First-principles data

GGA-PBEsol predicts that LiZnCdGaSe4 in I-4, No. 82 has a harmonic mean of the directional hole effective masses of 0.400 mₑ.

GGA-PBEsol predicts that CuGaTi2O6 in R3, No. 146 ((10-10) biaxial strain, ε = -3.6%) (remark: doubtful) has a harmonic mean of the directional hole effective masses of 6.327 mₑ.

r²SCAN gives MgZn3STe3 in Amm2, No. 38 a harmonic mean of the directional hole effective masses of 0.309 mₑ.

HSE predicts that Ba2GaNbO6 in P4/mmm (-2.4% uniaxial strain along [100]) (remark: doubtful) has a harmonic mean of the directional hole effective masses of 1.431 mₑ.

HSE gives Na2ThSb2 in P-3m1, No. 164 ([1-100]–[11-20] shear strain: +1.5%) (remark: doubtful) a harmonic mean of the directional hole effective masses of 0.336 mₑ.

SCAN predicts that AlSiO3 in P-31m (-1% uniaxial strain along [1-100]) has a harmonic mean of the directional hole effective masses of 0.847 mₑ.

r2SCAN+D3(BJ) gives C6H2Cl2N2O in P212121, No. 19 (remark: doubtful) a harmonic mean of the directional hole effective masses of 7.514 mₑ.

mBEEF gives Ca5BiPO2 in Cm a harmonic mean of the directional hole effective masses of 0.585 mₑ.

r²SCAN gives BaAgPS4 in I-4, No. 82 (remark: doubtful: it relaxed to a cell whose proportions differ from the given one's by over 8%) a harmonic mean of the directional hole effective masses of 1.998 mₑ and a median of the optical transition energies of 6.343 eV.

r²SCAN predicts that HgCoC4N4Se4 in I-4, No. 82 ((001) biaxial strain, ε = +0.8%) (remark: doubtful: it relaxed to a cell whose proportions differ from the given one's by over 8%) has a harmonic mean of the directional hole effective masses of 2.707 mₑ, a max. atomic spin moment ms of 2.482 μ_B, a strain energy of 0.155 meV/atom and a mean in-plane stress (negative in compression) of 0.141 GPa.

r2SCAN+D3(BJ) gives Sr2MoCdO6 in Fm-3m, No. 225 (remark: doubtful) a harmonic mean of the directional hole effective masses of 0.621 mₑ.

MS-B86bl predicts that In4Ga2Se5S in P3m1, No. 156 (under an applied pressure of 6 GPa) has a harmonic mean of the directional hole effective masses of 0.232 mₑ.